Crystal  Space group  Case  Method  Remark  Result
defect zinc-blende Si3P4  -  -  r2SCAN+rVV10  -  volume 18.6 Å³/atom
Pt5TlSi  P4/mmm  -  r2SCAN meta-GGA  -  density 17.63 g/cm³; energy above competing phases 20 meV/atom; cohesive energy 5.40 eV/atom; states at Fermi level 0.43 per eV per atom
(0001) Sc5Pd3 surface  P63/mcm  -  r2SCAN meta-GGA  -  surface energy 1.21 J/m2
(100) Sc2PtAs surface  P21/m  slab: large  RPBE  -  adsorption energy of H by RPBE -0.30 eV; adsorption energy of CH3 by RPBE 0.97 eV; adsorption energy of H less that of CH3 by RPBE -1.27 eV
Pb3O2Br2  Pnma  -  DD-RSH-CAM with spin-orbit coupling  -  calculated band gap 3.82 eV
Ag2MgGeTe4  I-42m  -  an optimally tuned hybrid (PBE-based)  -  tuned share of exact exchange at short range 32.1 %; spread of the Wannier function that it's tuned on 3.12 Å²
Li6Co5(P2O7)4  P-1  -  r2SCAN+U  the magnetic order is undecided  largest atomic moment 2.61 μB; magnetisation 0.07 T; lead of parallel spins over the best other order -1 meV per magnetic atom
(110) Sc2NiSi3 surface  Fmmm  nonmagnetic calculation  r2SCAN meta-GGA  -  surface energy 1.39 J/m2
In2V2O7  C2/m  -  r2SCANh  -  formation energy -2.29 eV/atom
Li4Bi2O5  P-1  -  r2SCAN meta-GGA  -  formation energy -1.69 eV/atom
(0001) Pt4Ag surface  R-3m  -  RPBE  -  adsorption energy of H by RPBE -0.37 eV; adsorption energy of S by RPBE -1.576 eV; adsorption energy of H less that of S by RPBE 1.20 eV
CdAlAsTe  R3m  -  r2SCAN meta-GGA  -  density 5.03 g/cm³; energy above competing phases 122 meV/atom; cohesive energy 2.93 eV/atom
(210) CuAu-ordered GaAlAs2 surface  -  -  r2SCAN meta-GGA  -  surface energy 1.04 J/m2
Fe7Ge3  C2/m  -  r2SCAN meta-GGA  -  volume 12.6 Å³/atom
RaGaAlSe4  P4/nbm  -  r2SCAN+rVV10, without spin-orbit coupling, over all directions  -  electron effective mass 0.35 m_e
TlSrPS4  Pnma  -  HSE06 hybrid DFT  -  calculated band gap 2.99 eV